At the PET-OMAD-S (machine-learned potential) level, Ta3W in P4/mmm shows a shear modulus (Hill average) of 29.53 GPa, a Young's modulus (Hill average) of 84.42 GPa, an elastic constant C11 of 240.9 GPa, an elastic constant C12 of 172.2 GPa, an elastic constant C13 of 183.0 GPa and an elastic constant C33 of 232.4 GPa. According to DFT-r2SCAN, Ga3As3Te4Se2 in P-1, triclinic has a shear modulus (Hill average) of 28.75 GPa, a Young's modulus (Hill average) of 69.73 GPa, a Poisson's ratio (Hill average) of 0.212, a longitudinal speed of sound in a polycrystal of 3.581 km/s, a transverse speed of sound in a polycrystal of 2.164 km/s and an elastic Debye temperature of 244.1 K. According to EAM (force field), Ag4Al in Immm has a shear modulus (Hill average) of 29.95 GPa, a Young's modulus (Hill average) of 81.48 GPa, a Poisson's ratio (Hill average) of 0.360, a longitudinal speed of sound in a polycrystal of 3.903 km/s, a transverse speed of sound in a polycrystal of 1.824 km/s and an elastic Debye temperature of 238.2 K. According to Stillinger-Weber (force field), Cd2HgSSe2 in P1, triclinic has a shear modulus (Hill average) of 29.22 GPa, a Young's modulus (Hill average) of 74.66 GPa, a highest zone-centre vibration of the computed cell of 352.8 cm⁻¹, an energy of mixing from Cd3SSe2 and Hg3SSe2 in the Cc structure of 0.985 meV/atom, a Poisson's ratio (Hill average) of 0.278 and a longitudinal speed of sound in a polycrystal of 3.867 km/s. According to PET-MAD-S 1.6 (machine-learned potential), Ba4Ag2AsP in P2/m, monoclinic has a shear modulus (Hill average) of 12.47 GPa, a Young's modulus (Hill average) of 31.40 GPa, a Poisson's ratio (Hill average) of 0.259, a longitudinal speed of sound in a polycrystal of 2.863 km/s, a transverse speed of sound in a polycrystal of 1.634 km/s and an elastic Debye temperature of 159.8 K. At the PET-MAD-S 1.6 (machine-learned potential) level, RhAgCu2 in Fm-3m shows a shear modulus (Hill average) of 39.53 GPa, a Young's modulus (Hill average) of 109.2 GPa and a Poisson's ratio (Hill average) of 0.381. At the DFT-PBEsol level, Rb2PoCl6 in I4/m, tetragonal shows a shear modulus (Hill average) of 3.58 GPa, a Young's modulus (Hill average) of 9.56 GPa, an elastic constant C11 of 16.92 GPa, an elastic constant C12 of 5.30 GPa and an elastic constant C13 of 6.86 GPa. According to SevenNet-l3i5 (machine-learned potential), Mo2Ti3Mn in R-3m, rhombohedral has a shear modulus (Hill average) of 30.20 GPa, a Young's modulus (Hill average) of 84.85 GPa, an elastic constant C11 of 191.7 GPa, an elastic constant C12 of 113.9 GPa, an elastic constant C13 of 137.4 GPa and an elastic constant C33 of 177.5 GPa. At the DFT-PBEsol level, Cu2GeO2 in C2/c, monoclinic shows a shear modulus (Hill average) of 29.42 GPa, a Young's modulus (Hill average) of 77.79 GPa, a Poisson's ratio (Hill average) of 0.322, a longitudinal speed of sound in a polycrystal of 4.245 km/s and a transverse speed of sound in a polycrystal of 2.174 km/s. According to PET-MAD-S 1.6 (machine-learned potential), YScF6 in Fm-3m, cubic has a shear modulus (Hill average) of 34.77 GPa, a Young's modulus (Hill average) of 91.93 GPa, an elastic constant C11 of 224.3 GPa, an elastic constant C12 of 17.00 GPa, an elastic constant C44 of 13.14 GPa and a Poisson's ratio (Hill average) of 0.322. At the MACE-MPA-0 (machine-learned potential) level, Rb2NaAuO in P4/mmm, tetragonal shows a shear modulus (Hill average) of 10.50 GPa, a Young's modulus (Hill average) of 26.54 GPa, an elastic constant C11 of 32.76 GPa, an elastic constant C12 of 6.01 GPa, an elastic constant C13 of 10.89 GPa and an elastic constant C33 of 54.38 GPa. At the MACE-MPA-0 (machine-learned potential) level, SrHfCu4Al2 in P-6m2 shows a shear modulus (Hill average) of 35.56 GPa, a Young's modulus (Hill average) of 90.90 GPa, an elastic constant C11 of 143.7 GPa, an elastic constant C12 of 56.59 GPa, an elastic constant C13 of 47.66 GPa and an elastic constant C33 of 69.68 GPa. At the PET-MAD-S 1.6 (machine-learned potential) level, CaMgAu2 in P4/mmm shows a shear modulus (Hill average) of 25.65 GPa, a Young's modulus (Hill average) of 68.04 GPa, an elastic constant C11 of 83.64 GPa, an elastic constant C12 of 52.72 GPa, an elastic constant C13 of 54.32 GPa and an elastic constant C33 of 101.4 GPa. At the PET-MAD-S 1.6 (machine-learned potential) level, CsLaTe2 in P6_3/mmc, hexagonal shows a shear modulus (Hill average) of 14.04 GPa, a Young's modulus (Hill average) of 35.14 GPa, an elastic constant C11 of 40.33 GPa, an elastic constant C12 of 14.34 GPa, an elastic constant C13 of 15.52 GPa and an elastic constant C33 of 40.62 GPa. According to PET-MAD-S 1.6 (machine-learned potential), BeZnTeSe in Pmc21 has a shear modulus (Hill average) of 34.57 GPa, a Young's modulus (Hill average) of 86.29 GPa, a highest zone-centre vibration of the computed cell of 469.3 cm⁻¹, an energy of mixing from BeZnTe2 and BeZnSe2 in the Pmc21 structure of 40.63 meV/atom, a Poisson's ratio (Hill average) of 0.248 and a longitudinal speed of sound in a polycrystal of 4.474 km/s. According to PET-OMat-S (machine-learned potential), K2Li2SSe in P4mm, tetragonal has a shear modulus (Hill average) of 16.27 GPa, a Young's modulus (Hill average) of 40.11 GPa, an elastic constant C11 of 49.81 GPa, an elastic constant C12 of 11.10 GPa, an elastic constant C13 of 16.44 GPa and an elastic constant C33 of 37.90 GPa.